DFT-PBEsol predicts that the (100) surface of LuAu3 (Pmmn) (9.8 Å film) has a calculated bandgap energy of 0.00 eV. vdW-DF3-opt1 predicts that monoclinic La2S3(010) (#12) (18.9 Å thick film) has a calculated bandgap energy of 2.12 eV. When bulk La2S3 (phase not stated) is measured, the band gap is 2.77 eV.